First-principles data

DD-RSH-CAM predicts that an Au interstitial defect in bixbyite La$_{2}$O$_{3}$ (remark: the guest may have taken a host atom's site; this charge state isn't settled) has a minimum Au–O interatomic distance in charge state -1 of 2.48 Å.